Computed values

According to G0W0 from r2SCAN, before the exciton, AuGaI4 (I-4) has a calculated band gap by G0W0, before the exciton of 3.19 eV.
At the G0W0 from r2SCAN, before the exciton level, CaBeO2 (I-42d) shows a calculated band gap by G0W0, before the exciton of 7.72 eV.
At the G0W0 from r2SCAN, before the exciton level, RbBr4 (P1) shows a calculated band gap by G0W0, before the exciton of 3.74 eV.
At the G0W0 from r2SCAN, before the exciton level, La3InO6 (Cmc2_1) shows a calculated band gap by G0W0, before the exciton of 4.77 eV.